Calculated properties

## Y5AgSe8 (I-4, no. 82)
HSE12s results
calculated direct gap Eg,dir: 2.602 eV
50th-percentile optical transition energy: 5.300 eV

## Na5HCl4 (I4/mmm, no. 139)
PBE0 results
calculated direct gap Eg,dir: 6.471 eV